{"compound": "GeBi2Se4", "space_group": "#166", "system": "Ge_Bi^0, under +0.8% of biaxial strain in the (0001) plane (on the ordered crystal's own axes), 28-atom cell", "method": "PBEsol", "average outward breathing displacement of the defect's nearest neighbours [Å]": -0.224, "maximum host-atom displacement [Å]": 0.281}
{"compound": "Au5CuSn6", "space_group": "#162", "method": "LDA", "formation enthalpy [eV per atom]": -0.09}
{"compound": "elpasolite Rb2NaCuF6", "system": "Cd_Cu, 1 in 4", "method": "PBEsol", "substitution energy E_sub [eV]": -0.02}
{"compound": "MnCu3Al4", "space_group": "P4/mmm", "method": "PBEsol", "compression modulus [GPa]": 140}
{"compound": "Hf4Ti3C3N4", "space_group": "#160", "system": "B_C (site 3 of 3), 11.1% B", "method": "PBEsol", "N(E) within ~0.4 eV of E_F [states/eV per atom]": 0.296}
{"compound": "Sn2ZnO3", "space_group": "#31", "method": "PBEsol", "formation enthalpy [eV per atom]": -1.25}
{"compound": "Ca2Ni2GaC", "space_group": "#71", "system": "(100)-oriented surface, 8.0 Å film", "method": "r2SCAN+rVV10", "vacuum work function [eV]": 3.63}
{"compound": "InGaZnO4", "space_group": "#63", "method": "r2SCAN", "lattice constant a [Å]": 5.797, "cell length b [Å]": 8.962, "unit-cell parameter c [Å]": 6.418}
{"compound": "RhPtCu2", "space_group": "#123", "system": "Ga_Pt, 1 in 8", "method": "r2SCAN", "lattice constant a [Å]": 3.815, "unit-cell parameter c [Å]": 3.597, "mean dopant–neighbour distance over the 12 closest atoms [Å]": 2.615, "volume change per atom [%]": -0.311}
{"compound": "SrTiSn3", "space_group": "#194", "system": "vanadium at the titanium position, 1 in 6", "method": "r2SCAN", "N(E) within ~0.4 eV of E_F [states/eV per atom]": 0.511}
{"compound": "PtZn3", "space_group": "#139", "system": "(100)-oriented surface, 3.7 Å film", "method": "r2SCAN", "surface energy per unit area [J m-2]": 1.19}
{"compound": "CaMg8Pd4", "space_group": "#12", "system": "Eu_Ca, 1 in 4", "method": "PBEsol", "N(E) within ~0.4 eV of E_F [states/eV per atom]": 0.537, "spin polarization near the Fermi level [%]": 22.18, "total magnetization of the cell [Bohr magnetons]": 7.353, "maximum site-projected spin moment [Bohr magnetons]": 6.844}